amorphous indium gallium zinc oxide with an atomic ratio of In:Ga:Zn = 1:1:4, O atom (bonded to 4 Zn; to 1 In and 3 Zn without the defect; 3.54 Å from the defect) at an O vacancy (charge 0; the missing O was bonded to 4 Zn; nearest metals Zn at 1.5 Å, Zn at 1.8 Å, Zn at 1.9 Å, Zn at 3.2 Å and Zn at 3.3 Å) by DFT-r2SCAN (remark: such values missed their lab check; a learned potential made the glass) -> ¹⁷O C_Q -1.48 MHz, asymmetry parameter η of the electric field gradient tensor 0.34
molybdenum mononitride (space group No. 62), diffusion of interstitial hydrogen by RPBE on rescaled r2SCAN geometries (remark: not checked against measurements) -> classical migration barrier in the [010] direction (no zero-point correction) 0.69 eV, ZPE-corrected migration barrier in the [010] direction (ZPE from r2SCAN) 0.73 eV
bare (-111) surface of monoclinic ZrO2, C atom (bonded to 3 C and Ru; one of 2 alike) of intact adsorbed Ru(EtCp)2, surface coverage 0.75 nm⁻² by HSE06 ΔSCF on r2SCAN+rVV10 geometries (remark: its lab check passed, but had no case like this) -> C 1s core-electron binding energy (CEBE) from the adsorbate-free substrate's vacuum level on a scale anchored to one measured line 290.21 eV
dissociative (e,2e) reaction of gas-phase HOI leading to neutral IO and the H⁺ ion by ωB97M-V//ωB97X-D3(BJ) (remark: not checked against measurements) -> thermodynamic threshold (T = 0 K) 17.61 eV
HfO2 (amorphous), one Ne atom, one amorphous cell, at its Hf4O4 ring bottleneck, nearest atom 1.37 Å from the center in the gas-free matrix, minimum penetrant–matrix distance Ne–O 2.12 Å by PBE0-D3(BJ) on r2SCAN+rVV10 geometries (remark: not checked against measurements; a learned potential made the glass; bonds of the glass change) -> activation energy for permeation, from the gas phase to the top of the easiest path through the glass 3.81 eV, diffusion barrier (highest point on the lowest-barrier path through the glass, relative to the lowest-energy site) 2.96 eV
B4 zinc(II) oxide, v_{O}, spin magnetic moments of 0 and 1 μB in charge states +2 and +1, respectively by DD-r2SCAN (remark: one charge is never the lowest (negative U); such values missed their lab check) -> reorganisation energy λ for q = +2, starting at the q = +1 equilibrium geometry 1.25 eV, mean number of phonons emitted (Huang–Rhys factor) on relaxing in charge state +2 from the charge +1 geometry 74, ħΩ (charge +2, +2/+1 configuration coordinate) 15 meV, ħΩ (charge +1, +2/+1 configuration coordinate) 16 meV, PL FWHM (0 K, hole capture, initial charge +1) 0.42 eV
a-SiO2 with a surface OH coverage of 4.1 per nm², tetrakis(dimethylamido)zirconium adsorbed on a full inhibitor layer of (dimethylamino)trimethylsilane (bound by SiMe3(NMe2) + H* → SiC3H9* + C2H7N; 2.8 per nm²), 1.45 nm² supercell by HSE06-D3(BJ)//r2SCAN+rVV10 (remark: not checked against measurements; one patch of a glass that a learned potential made; the slab has a lower form) -> energy of molecular adsorption, with negative values meaning bound -0.77 eV
P21/c-phase HfO2 with 6.25% of cation sites La, 3.12% of cation sites Ce and 1.56% of O sites vacant to compensate charge, no applied stress, one SQS realization with cell contents Hf29La2CeO63 by DFT (LDA) (remark: not checked against measurements) -> average high-frequency dielectric constant ε_∞ 5.09
amorphous InGaZnO4 with 6.9 OH per nm², surface Ga atom (bonded to 4 O, and to Cl of the adsorbate; 1.0 Å below the adsorbate-free surface's top heavy atom) beside the adsorbed product of the step O-H* + HfCl4 → O-HfCl3* + HCl, coverage 0.86 per nm² by r2SCAN+rVV10 (remark: one small patch, and a learned potential made the glass; the surface is metastable, as it has a lower form; the product may have lower forms) -> distance from Ga to its nearest bonded O neighbour 1.83 Å, longest Ga–O bond length 1.91 Å, surface–adsorbate Ga–Cl bond length 2.61 Å
a-Al2O3 with a surface OH coverage of 7.2 per nm², reaction O-H* + SiMe2(C2H4CF3)(NMe2) → O-SiMe2(C2H4CF3)* + HNMe2 (SiMe2(C2H4CF3)(NMe2) = (dimethylamino)dimethyl(3,3,3-trifluoropropyl)silane), 1.11 nm² supercell by rev-vdW-DF2//r2SCAN+rVV10 (remark: not checked against measurements; one patch of a glass that a learned potential made; the gaseous product is hardly bound there; the slab has a lower form) -> final-state energy with products adsorbed, relative to reactants at infinite separation -0.47 eV
gaseous TiCpMe, name: (cyclopentadienyl)(methyl)titanium by r2SCAN-D4//ωB97X-D3(BJ) (remark: not checked against measurements; a ground state's spin is unsure; more diffuse functions might bind the anion more) -> adiabatic electron affinity EA_ad 0.46 eV, VDE (anion) 0.47 eV
C2H6 adspecies on the Si termination of tetragonal WSi2(112) by rev-vdW-DF2 (remark: this method missed its lab check on binding energies) -> harmonic ΔG_ads at 200 °C, 10 Pa 0.71 eV, harmonic ΔG_ads at 300 °C, 10 Pa 0.90 eV, harmonic ΔG_ads at 400 °C, 10 Pa 1.08 eV
reaction GeHBr3(g) + e⁻ → GeBr3⁺(g) + H⁻(g) + e⁻ by B2GP-PLYP-D3(BJ)//ωB97X-D3(BJ) (remark: not checked against measurements) -> thermodynamic threshold (T = 0 K) 10.63 eV
rutile-structured TiO2 with Ti-site Sn substitution (1 in 8 f.u.), (101) epi layer, fully strained to SnO2, sp. gr. P1 by r2SCAN+rVV10 (remark: not checked against measurements; for one orientation of the dopants) -> energy cost of straining the stress-free cell 84.3 meV per formula unit, mean in-plane stress σ_∥ (tension positive) 9.8 GPa, in-plane strain ε_a imposed through the basal lattice constant (tensile > 0) 2.98 %, in-plane strain ε_c imposed through lattice constant c (tensile > 0) 7.32 %
diamond cubic Si (space group Fd-3m), Zn on Si's site next to interstitial F, charge +1, spin 1, about Cs symmetry, nucleus: Si with 3 Si at 2.32 to 2.34 Å and 1 Zn at 2.42 Å, 4.2 Å from the atom with the most spin, mean of 2 alike by DFT-HSE06 (remark: the ground state is unsure; not fully relaxed; sensitive to the k-mesh; the isotropic part lacks core polarization) -> isotropic ²⁹Si hyperfine parameter A_iso -21.5 MHz, anisotropic ²⁹Si hyperfine constant b (A∥ = a + 2b) -16.3 MHz
single gold adatom on suspended monolayer NbS2 (1H polytype) without defects, as adsorbed by rev-vdW-DF2 (remark: the same calculation in r2SCAN+rVV10 missed its lab check) -> distance of the atom from the monolayer mid-plane 2.92 Å